DFT results

[transition-state theory on r²SCAN+rVV10] bare W(110), reaction SiH3(NiPr2) → SiH2(NiPr2)* + H* (SiH3(NiPr2) = (diisopropylamino)silane) at a full inhibitor layer of aniline (bound by aniline → C6H6N* + ½ H2; 2.7 per nm²), 1.48 nm² cell, gas at 10 Pa (remark: not checked against measurements; a higher saddle may lie on the way; an unconfirmed saddle; assumes that the H is carried off; with estimated vibrations): common logarithm of the net per-site reaction rate in s⁻¹ at 150 °C, competition from other reactions ignored = 4.3, common logarithm of the net per-site reaction rate in s⁻¹ at 250 °C, competition from other reactions ignored = 4.3, common logarithm of the net per-site reaction rate in s⁻¹ at 350 °C, competition from other reactions ignored = 4.3
[transition-state theory on rev-vdW-DF2//r²SCAN+rVV10] bare TiN(100), reaction Ru(acac)2(CO)2 → C12H13O6Ru* + H* (by C-H scission, with the H going to the surface's N; Ru(acac)2(CO)2 = bis(acetylacetonato)dicarbonylruthenium) at a full inhibitor layer of aniline (bound by aniline → C6H6N* + ½ H2; 4.5 per nm²), 1.78 nm² cell, gas at 10 Pa (remark: not checked against measurements; from a constrained structure, not a true saddle; the final products' energy is unknown; with estimated vibrations): common logarithm of the net per-site reaction rate in s⁻¹ at 150 °C, competition from other reactions ignored = -49.5, common logarithm of the net per-site reaction rate in s⁻¹ at 250 °C, competition from other reactions ignored = -41.1, common logarithm of the net per-site reaction rate in s⁻¹ at 350 °C, competition from other reactions ignored = -35.3
[transition-state theory on rev-vdW-DF2//r²SCAN+rVV10] w-CoO(0001) with a bridging OH density of 5.7 × 10¹⁴ cm⁻² (Co native oxide model), reaction Ru(tmm)(CO)3 → C7H5O3Ru* + H* (by C-H scission, and then H2O leaves to the gas; Ru(tmm)(CO)3 = tricarbonyl(trimethylenemethane)ruthenium) at a full inhibitor layer of butylphosphonic acid (bound by BuPO3H2 → PC4H10O3* + H*; 2.8 per nm²), 1.40 nm² surface unit cell, gas-phase pressure of 10 Pa (remark: not checked against measurements; from a constrained structure, not a true saddle; the highest top is that of the by-product's leaving; this method nearly closes the oxide's gap; with estimated vibrations): common logarithm of the net per-site reaction rate in s⁻¹ at 150 °C, competition from other reactions ignored = -29.6, common logarithm of the net per-site reaction rate in s⁻¹ at 250 °C, competition from other reactions ignored = -24.1, common logarithm of the net per-site reaction rate in s⁻¹ at 350 °C, competition from other reactions ignored = -20.3
[transition-state theory on r²SCAN+rVV10] clean Cu(111) surface, reaction Ru(EtCp)(dmpd) → Ru(dmpd)* + EtCp* (Ru(EtCp)(dmpd) = (2,4-dimethylpentadienyl)(ethylcyclopentadienyl)ruthenium) at a full inhibitor layer of butanethiol (bound by BuSH → C4H9S* + ½ H2; 6.1 per nm²), 1.48 nm² surface unit cell, gas-phase pressure of 10 Pa (remark: not checked against measurements; a surface atom is drawn up, over an unknown barrier; from a constrained structure, not a true saddle; its electronic state is in doubt; the final products' energy is unknown; with estimated vibrations): common logarithm of the net per-site reaction rate in s⁻¹ at 150 °C, competition from other reactions ignored = -49.9, common logarithm of the net per-site reaction rate in s⁻¹ at 250 °C, competition from other reactions ignored = -40.7, common logarithm of the net per-site reaction rate in s⁻¹ at 350 °C, competition from other reactions ignored = -34.3
[transition-state theory on rev-vdW-DF2//r²SCAN+rVV10] amorphous Al2O3 with 7.2 OH per nm², reaction O-[C3H9Si]* + InMe3 → O-InMe2* + [C3H9Si]Me (InMe3 = trimethylindium) at a full inhibitor layer of (dimethylamino)trimethylsilane (bound by SiMe3(NMe2) + H* → SiC3H9* + C2H7N; 2.7 per nm²), 1.11 nm² cell, gas at 10 Pa (remark: not checked against measurements; one patch of a glass that a learned potential made; the slab has a lower form; with estimated vibrations): common logarithm of the net per-site reaction rate in s⁻¹ at 150 °C, competition from other reactions ignored = -17.9, common logarithm of the net per-site reaction rate in s⁻¹ at 250 °C, competition from other reactions ignored = -14.7, common logarithm of the net per-site reaction rate in s⁻¹ at 350 °C, competition from other reactions ignored = -12.5
[transition-state theory on ωB97M-V//r²SCAN+rVV10] unpassivated a-HfO2 slab without adsorbates, reaction Hf(OtBu)4 → Hf(OtBu)3* + OtBu* (Hf(OtBu)4 = tetrakis(tert-butoxo)hafnium), 1.19 nm² surface unit cell, gas-phase pressure of 10 Pa (remark: r2SCAN+rVV10 missed its lab check on sticking probabilities; crowded by its periodic images; one patch of a glass that a learned potential made; the product can fall back, so it assumes a further step that takes 1 s): common logarithm of the net per-site reaction rate in s⁻¹ at 150 °C, competition from other reactions ignored = 0.4, common logarithm of the net per-site reaction rate in s⁻¹ at 250 °C, competition from other reactions ignored = 0.5, common logarithm of the net per-site reaction rate in s⁻¹ at 350 °C, competition from other reactions ignored = 0.6, common logarithm of the net per-site reaction rate in s⁻¹ at 450 °C, competition from other reactions ignored = 0.6
[transition-state theory on HSE06-D3(BJ)//r²SCAN+rVV10] amorphous SiO2 surface with an OH density of 4.1 nm⁻², reaction [C2H3O2]* + Ru(cymene)(chd) → [C2H3O2]Ru(cymene)* + chd (Ru(cymene)(chd) = (1,3-cyclohexadiene)(p-cymene)ruthenium) at a full inhibitor layer of acetic acid (bound by AcOH + OH* → C2H3O2* + H2O; 3.4 per nm²), 1.45 nm² surface unit cell, gas-phase pressure of 10 Pa (remark: not checked against measurements; from a constrained structure, not a true saddle; one patch of a glass that a learned potential made; the products lie above the transition state; the slab has a lower form; with estimated vibrations): common logarithm of the net per-site reaction rate in s⁻¹ at 150 °C, competition from other reactions ignored = -33.4, common logarithm of the net per-site reaction rate in s⁻¹ at 250 °C, competition from other reactions ignored = -26.7, common logarithm of the net per-site reaction rate in s⁻¹ at 350 °C, competition from other reactions ignored = -22.3
[transition-state theory on ωB97M-V//r²SCAN+rVV10] Si0.5Ge0.5(100)-(2×1), with one Cl on each dimer atom, reaction PH2(tBu) → PH(tBu)* + H* (PH2(tBu) = (tert-butyl)phosphine), 1.22 nm² cell, gas at 10 Pa (remark: r2SCAN+rVV10 missed its lab check on sticking probabilities; a lower, reacted state exists; one random arrangement of the alloy; the product can fall back, so it assumes a further step that takes 1 s; with estimated vibrations): common logarithm of the net per-site reaction rate in s⁻¹ at 150 °C, competition from other reactions ignored = -15.9, common logarithm of the net per-site reaction rate in s⁻¹ at 250 °C, competition from other reactions ignored = -15.4, common logarithm of the net per-site reaction rate in s⁻¹ at 350 °C, competition from other reactions ignored = -15.0, common logarithm of the net per-site reaction rate in s⁻¹ at 450 °C, competition from other reactions ignored = -14.7
[transition-state theory on r²SCAN+rVV10] bare Mo(110), reaction MoO2Cl2 → MoO2Cl* + Cl* at a full inhibitor layer of iodoethane (bound by EtI → C2H5* + I*; 2.6 per nm²), less one molecule per cell,, 1.54 nm² cell, gas at 10 Pa (remark: not checked against measurements; an upper limit; the inhibitors move aside, over an unknown barrier; with estimated vibrations): common logarithm of the net per-site reaction rate in s⁻¹ at 250 °C, competition from other reactions ignored = 4.2, common logarithm of the net per-site reaction rate in s⁻¹ at 400 °C, competition from other reactions ignored = 4.2, common logarithm of the net per-site reaction rate in s⁻¹ at 550 °C, competition from other reactions ignored = 4.1
[transition-state theory on optB88-vdW//r²SCAN+rVV10] bare cubic TaN(100), distorted, reaction C4H12NSi* + NH3 → C4H14N2Si + H* at a full inhibitor layer of bis(dimethylamino)dimethylsilane (bound by SiMe2(NMe2)2 → SiC4H12N* + C2H6N*; 1.3 per nm²), 1.54 nm² surface unit cell, gas-phase pressure of 10 Pa (remark: r2SCAN+rVV10 missed its lab check on layers' densities and losses; a structure isn't fully relaxed; from a constrained structure, not a true saddle; its electronic state is in doubt; the ideal slab's distortion is peculiar to this cell; with estimated vibrations): common logarithm of the net per-site reaction rate in s⁻¹ at 150 °C, competition from other reactions ignored = -18.9, common logarithm of the net per-site reaction rate in s⁻¹ at 250 °C, competition from other reactions ignored = -14.7, common logarithm of the net per-site reaction rate in s⁻¹ at 350 °C, competition from other reactions ignored = -11.8, common logarithm of the net per-site reaction rate in s⁻¹ at 450 °C, competition from other reactions ignored = -9.7
[transition-state theory on r²SCAN+rVV10] clean Rh(111) surface, reaction [C6H5N]H* + Ru(EtCp)2 → [C6H5N]Ru(EtCp)* + EtCpH (Ru(EtCp)2 = bis(ethylcyclopentadienyl)ruthenium) at a full inhibitor layer of aniline (bound by aniline → C6H6N* + ½ H2; 3.0 per nm²), less one molecule per cell,, 0.99 nm² surface unit cell, gas-phase pressure of 10 Pa (remark: not checked against measurements; an unconfirmed saddle; r2SCAN+rVV10's magnetism here may be an artefact; the separated products may be too high; with estimated vibrations): common logarithm of the net per-site reaction rate in s⁻¹ at 150 °C, competition from other reactions ignored = -17.7, common logarithm of the net per-site reaction rate in s⁻¹ at 250 °C, competition from other reactions ignored = -14.6, common logarithm of the net per-site reaction rate in s⁻¹ at 350 °C, competition from other reactions ignored = -12.4
[transition-state theory on rev-vdW-DF2//r²SCAN+rVV10] disordered RuO2 layer on Ru(0001), with 3.8 OH per nm² (a model of ruthenium's native oxide), reaction [C6H5N]H* + Ru(EtCp)2 → [C6H5N]Ru(EtCp)* + EtCpH (Ru(EtCp)2 = bis(ethylcyclopentadienyl)ruthenium) at a full inhibitor layer of aniline (bound by aniline + OH* → C6H6N* + H2O; 3.8 per nm²), less one molecule per cell,, 1.57 nm² surface unit cell, gas-phase pressure of 10 Pa (remark: not checked against measurements; its electronic state is in doubt; one patch of a glass that a learned potential made; with estimated vibrations): common logarithm of the net per-site reaction rate in s⁻¹ at 150 °C, competition from other reactions ignored = -27.2, common logarithm of the net per-site reaction rate in s⁻¹ at 250 °C, competition from other reactions ignored = -22.2, common logarithm of the net per-site reaction rate in s⁻¹ at 350 °C, competition from other reactions ignored = -18.7
[transition-state theory on rev-vdW-DF2//r²SCAN+rVV10] GaN(0001) fully covered by OH and H2O in a 3:1 ratio, one per top Ga site, reaction O-H* + Hf(NMe2)4 → O-Hf(NMe2)3* + HNMe2 (with further changes of bonds; Hf(NMe2)4 = tetrakis(dimethylamido)hafnium), 1.05 nm² surface unit cell, gas-phase pressure of 10 Pa (remark: this method missed its lab check on sticking probabilities; a lower path may exist; a lower, reacted state exists; other bonds change too; the polar slab has an unscreened field; the slab has a lower form): common logarithm of the net per-site reaction rate in s⁻¹ at 150 °C, competition from other reactions ignored = -0.4, common logarithm of the net per-site reaction rate in s⁻¹ at 250 °C, competition from other reactions ignored = -1.5, common logarithm of the net per-site reaction rate in s⁻¹ at 350 °C, competition from other reactions ignored = -2.3, common logarithm of the net per-site reaction rate in s⁻¹ at 450 °C, competition from other reactions ignored = -2.8
[transition-state theory on optB88-vdW//r²SCAN+rVV10] unpassivated, adsorbate-free p(2x2) Ge(100) with asymmetric surface dimers, reaction PH2(tBu) → PH2* + tBu* (PH2(tBu) = (tert-butyl)phosphine), 1.28 nm² surface unit cell, gas-phase pressure of 10 Pa (remark: r2SCAN+rVV10 missed its lab check on sticking probabilities; a higher saddle may lie on the way; a lower path may exist; a structure isn't fully relaxed; an approximate top, which may be no true saddle; the product may have a lower form; with estimated vibrations): common logarithm of the net per-site reaction rate in s⁻¹ at 150 °C, competition from other reactions ignored = -9.1, common logarithm of the net per-site reaction rate in s⁻¹ at 250 °C, competition from other reactions ignored = -5.9, common logarithm of the net per-site reaction rate in s⁻¹ at 350 °C, competition from other reactions ignored = -4.9, common logarithm of the net per-site reaction rate in s⁻¹ at 450 °C, competition from other reactions ignored = -4.3
[transition-state theory on optB88-vdW//r²SCAN+rVV10] a-WO3 with 4.1 OH/nm² (W native oxide model), reaction C2H5O* + H2 → EtOH + H* at a full inhibitor layer of ethanol (bound by EtOH + OH* → C2H5O* + H2O; 3.4 per nm²), 1.46 nm² surface unit cell, gas-phase pressure of 10 Pa (remark: r2SCAN+rVV10 missed its lab check on layers' densities and losses; one patch of a glass that a learned potential made; the loss may only thin the layer): common logarithm of the net per-site reaction rate in s⁻¹ at 150 °C, competition from other reactions ignored = -21.1, common logarithm of the net per-site reaction rate in s⁻¹ at 250 °C, competition from other reactions ignored = -16.6, common logarithm of the net per-site reaction rate in s⁻¹ at 350 °C, competition from other reactions ignored = -13.5, common logarithm of the net per-site reaction rate in s⁻¹ at 450 °C, competition from other reactions ignored = -11.3
[transition-state theory on optB88-vdW//r²SCAN+rVV10] a-Si3N4 with 4.3 NH2/nm² and 4.3 NH/nm², reaction N-[C6H12BO2]* + Ru(EtCp)2 → N-Ru(EtCp)* + [C6H12BO2]EtCp (Ru(EtCp)2 = bis(ethylcyclopentadienyl)ruthenium) at a full inhibitor layer of pinacolborane (bound by HBpin + H* → BC6H12O2* + H2; 1.7 per nm²), 1.16 nm² surface unit cell, gas-phase pressure of 10 Pa (remark: not checked against measurements; from a constrained structure, not a true saddle; its edge-sharing tetrahedra may be unusually reactive; one patch of a glass that a learned potential made; the final products' energy is unknown; the slab has a lower form; with estimated vibrations): common logarithm of the net per-site reaction rate in s⁻¹ at 150 °C, competition from other reactions ignored = -62.3, common logarithm of the net per-site reaction rate in s⁻¹ at 250 °C, competition from other reactions ignored = -50.7, common logarithm of the net per-site reaction rate in s⁻¹ at 350 °C, competition from other reactions ignored = -42.8
[transition-state theory on rev-vdW-DF2//r²SCAN+rVV10] bare Ru(0001), reaction HfCl4 → HfCl3* + Cl* at a full inhibitor layer of 1-octanethiol (bound by OctSH → C8H17S* + ½ H2; 5.7 per nm²), less one molecule per cell,, 1.57 nm² cell, gas at 10 Pa (remark: not checked against measurements; from a constrained structure, not a true saddle; the reference layer relaxed to a lower form; the top may be a constrained point on the way into the layer; with estimated vibrations): common logarithm of the net per-site reaction rate in s⁻¹ at 150 °C, competition from other reactions ignored = -15.7, common logarithm of the net per-site reaction rate in s⁻¹ at 250 °C, competition from other reactions ignored = -12.8, common logarithm of the net per-site reaction rate in s⁻¹ at 350 °C, competition from other reactions ignored = -10.8
[transition-state theory on r²SCAN+rVV10] amorphous Si2N2O (1.7 NH2/nm², 3.4 OH/nm², 3.4 NH/nm²), reaction N-H* + Hf(MeCp)2Me(OMe) → N-Hf(MeCp)2Me* + MeOH (Hf(MeCp)2Me(OMe) = methoxo(methyl)bis(methylcyclopentadienyl)hafnium), 1.18 nm² surface unit cell, gas-phase pressure of 10 Pa (remark: this method missed its lab check on sticking probabilities; its edge-sharing tetrahedra may be unusually reactive; one patch of a glass that a learned potential made; the slab has a lower form; with estimated vibrations): common logarithm of the net per-site reaction rate in s⁻¹ at 150 °C, competition from other reactions ignored = -5.9, common logarithm of the net per-site reaction rate in s⁻¹ at 250 °C, competition from other reactions ignored = -5.5, common logarithm of the net per-site reaction rate in s⁻¹ at 350 °C, competition from other reactions ignored = -5.2, common logarithm of the net per-site reaction rate in s⁻¹ at 450 °C, competition from other reactions ignored = -5.0
[transition-state theory on HSE06-D3(BJ)//r²SCAN+rVV10] hydroxylated m-ZrO2(-111), bridging OH coverage 4.5 nm⁻², reaction O-H* + Ru(cymene)(chd) → O-Ru(chd)(cymene·H)* (Ru(cymene)(chd) = (1,3-cyclohexadiene)(p-cymene)ruthenium), 1.33 nm² surface unit cell, gas-phase pressure of 10 Pa (remark: r2SCAN+rVV10 missed its lab check on sticking probabilities; a lower path may exist; the product can fall back, so it assumes a further step that takes 1 s; with estimated vibrations): common logarithm of the net per-site reaction rate in s⁻¹ at 150 °C, competition from other reactions ignored = -18.2, common logarithm of the net per-site reaction rate in s⁻¹ at 250 °C, competition from other reactions ignored = -16.3, common logarithm of the net per-site reaction rate in s⁻¹ at 350 °C, competition from other reactions ignored = -16.2, common logarithm of the net per-site reaction rate in s⁻¹ at 450 °C, competition from other reactions ignored = -16.0
[transition-state theory on rev-vdW-DF2//r²SCAN+rVV10] SiC (4H polytype, (0001) surface, one H bound to each top Si), reaction Si-H* + Hf(OtBu)4 → Si-OtBu* + HfH(OtBu)3 (Hf(OtBu)4 = tetrakis(tert-butoxo)hafnium), 1.56 nm² surface unit cell, gas-phase pressure of 10 Pa (remark: this method missed its lab check on sticking probabilities; a lower path may exist; on the hexagonally stacked one of this polytype's two terraces; with estimated vibrations): common logarithm of the net per-site reaction rate in s⁻¹ at 150 °C, competition from other reactions ignored = -35.1, common logarithm of the net per-site reaction rate in s⁻¹ at 250 °C, competition from other reactions ignored = -29.6, common logarithm of the net per-site reaction rate in s⁻¹ at 350 °C, competition from other reactions ignored = -25.8, common logarithm of the net per-site reaction rate in s⁻¹ at 450 °C, competition from other reactions ignored = -23.1